DFT results

DFT-LDA run on MgO4Se (space group I-4) finished: G_Hill = 5.03 GPa, isotropic Young's modulus in the Voigt–Reuss–Hill (VRH) scheme = 13.12 GPa, second-order elastic constant C11 = 25.29 GPa, second-order elastic constant C12 = 0.66 GPa, second-order elastic constant C13 = 9.22 GPa
MACE-MPA-0 (machine-learned potential) run on Ni3PtSc4 (space group R-3m) finished: G_Hill = 45.66 GPa, isotropic Young's modulus in the Voigt–Reuss–Hill (VRH) scheme = 121.0 GPa, second-order elastic constant C11 = 173.3 GPa, second-order elastic constant C12 = 84.78 GPa, second-order elastic constant C13 = 86.06 GPa, second-order elastic constant C33 = 175.5 GPa
SevenNet-l3i5+D3(BJ) (machine-learned potential) run on I6SnSr2 (space group C2/m) finished: G_Hill = 4.97 GPa, isotropic Young's modulus in the Voigt–Reuss–Hill (VRH) scheme = 13.07 GPa, Poisson's ratio (Voigt–Reuss–Hill average) = 0.315
SevenNet-l3i5 (machine-learned potential) run on Al5Co2CuRu2 (space group P4/mmm) finished: G_Hill = 59.89 GPa, isotropic Young's modulus in the Voigt–Reuss–Hill (VRH) scheme = 160.1 GPa, second-order elastic constant C11 = 242.6 GPa, second-order elastic constant C12 = 137.5 GPa, second-order elastic constant C13 = 129.8 GPa, second-order elastic constant C33 = 202.4 GPa
SevenNet-0 (machine-learned potential) run on GeSi4Sn (space group P3m1) finished: G_Hill = 25.58 GPa, isotropic Young's modulus in the Voigt–Reuss–Hill (VRH) scheme = 67.66 GPa, second-order elastic constant C11 = 102.9 GPa, second-order elastic constant C12 = 45.67 GPa, second-order elastic constant C13 = 41.78 GPa, second-order elastic constant C33 = 108.0 GPa
DFT (PBEsol) run on Cl6FeFr2Na (space group Fm-3m) finished: G_Hill = 12.61 GPa, isotropic Young's modulus in the Voigt–Reuss–Hill (VRH) scheme = 31.91 GPa, second-order elastic constant C11 = 40.60 GPa, second-order elastic constant C12 = 13.67 GPa, second-order elastic constant C44 = 12.07 GPa, highest spin moment of any atom = 3.899 μB
SevenNet-l3i5 (machine-learned potential) run on Sc4InGaN2 (space group P-6m2) finished: G_Hill = 50.10 GPa, isotropic Young's modulus in the Voigt–Reuss–Hill (VRH) scheme = 129.9 GPa, second-order elastic constant C11 = 170.2 GPa, second-order elastic constant C12 = 82.95 GPa, second-order elastic constant C13 = 70.54 GPa, second-order elastic constant C33 = 167.6 GPa
Stillinger-Weber (force field) run on Zn2Hg3Se2Te3 (space group Cm) finished: G_Hill = 18.89 GPa, isotropic Young's modulus in the Voigt–Reuss–Hill (VRH) scheme = 50.53 GPa, highest phonon frequency at q = 0 for the cell used in the calculation = 296.5 1/cm, mixing energy relative to Zn5Se2Te3 and Hg5Se2Te3 in the Imm2 structure = 6.554 meV/atom, Poisson's ratio (Voigt–Reuss–Hill average) = 0.337, isotropic aggregate VP = 3.252 km s⁻¹